First-principles data

Formula	Symmetry	Theory	Electronic DOS in a window of about ±0.2 eV centered on the Fermi energy [states/eV per atom]	Modulus of rigidity (Hill average) [GPa]	VRH Young's modulus [GPa]	Poisson's ratio from the Hill-averaged bulk and shear moduli	Longitudinal wave velocity of the polycrystalline aggregate [km s⁻¹]	Transverse elastic wave velocity in the polycrystal [km s⁻¹]
Ba4PtP	P2/m	DFT-PBEsol	0.677	5.02	13.45	0.340	2.096	1.033